1. C15 Cr$_{2}$Hf: HISS compression modulus 224 GPa
2. monoclinic Bi$_{2}$NbTaTi$_{2}$ (P2$_{1}$/m, no. 11), 2/2 superlattice: SevenNet-0 (machine-learned potential) compression modulus 108 GPa
3. MgZrCo4 (F-43m): rVV10 compression modulus 150 GPa
4. NbMo4 (I4/m): SevenNet-0 (machine-learned potential) compression modulus 231 GPa
5. orthorhombic GeNi$_{2}$SiY (Pma2, no. 28), 2/2 superlattice: PBEsol compression modulus 145 GPa
6. Si2SnGe (P-4m2), 3 + 3 superlattice: MACE-MPA-0 (machine-learned potential) compression modulus 69 GPa
7. FeCoRuGe (P3m1), 3 + 3 superlattice: r2SCAN compression modulus 225 GPa
8. YBiO3 (P-3m1), 2 + 2 superlattice: PBEsol compression modulus 139 GPa
9. hexagonal AuPt$_{2}$Sr$_{4}$Zn (P$\bar{6}$m2, no. 187): PET-OMat-S (machine-learned potential) compression modulus 26 GPa
10. hexagonal ordered Mo$_{0.5}$W$_{0.5}$N$_{2}$ (P$\bar{6}$m2, no. 187), 1/1 superlattice: PET-OMAD-S (machine-learned potential) compression modulus 341 GPa
11. orthorhombic ordered Sn$_{0.5}$Ge$_{0.5}$S$_{2}$ (P222$_{1}$, no. 17), 2/2 superlattice: PBEsol compression modulus 17 GPa
12. Ti₂Tc₂NiPdAl₂ (P4̄m2), 1 + 1 superlattice: PET-OMat-S (machine-learned potential) compression modulus 178 GPa
13. rhombohedral Ni$_{3}$RuTaTi (R3m, no. 160): MACE-MPA-0 (machine-learned potential) compression modulus 214 GPa
14. monoclinic Co$_{3}$Fe$_{3}$Ni$_{2}$ (P2/m, no. 10), 1/1 superlattice: PET-OMat-S (machine-learned potential) compression modulus 169 GPa
15. trigonal C$_{2}$Hf$_{2}$SSeZr$_{2}$ (P3m1, no. 156), 2/2 superlattice: PET-OMAD-S (machine-learned potential) compression modulus 160 GPa
16. hexagonal PRbZn (P6$_{3}$/mmc, no. 194): PBEsol compression modulus 40 GPa
17. monoclinic Co$_{2}$Fe$_{3}$Mo$_{2}$Ni$_{3}$ (Pm, no. 6), 1/1 superlattice: MACE-MPA-0 (machine-learned potential) compression modulus 190 GPa
18. CVMo (P3m1), 1 + 1 superlattice: PET-MAD-S 1.6 (machine-learned potential) compression modulus 233 GPa
19. orthorhombic FeMn$_{3}$Ta$_{4}$ (Pmmm, no. 47): PET-OMat-S (machine-learned potential) compression modulus 221 GPa
20. orthorhombic Ag$_{2}$BaCa$_{2}$Sr (Amm2, no. 38), 1/1 superlattice: MACE-MPA-0 (machine-learned potential) compression modulus 20 GPa
21. rhombohedral MgOSc$_{2}$ (R$\bar{3}$m, no. 166): PBEsol compression modulus 81 GPa
22. tetragonal GdGeSiZn$_{2}$ (P4/mmm, no. 123), 1/1 superlattice: MACE-MPA-0 (machine-learned potential) compression modulus 77 GPa
23. orthorhombic AgCoRh (Pmm2, no. 25): PET-OMat-S (machine-learned potential) compression modulus 122 GPa
24. orthorhombic N$_{4}$OsRu (Pmn2$_{1}$, no. 31), 2/2 superlattice: PET-OMat-S (machine-learned potential) compression modulus 311 GPa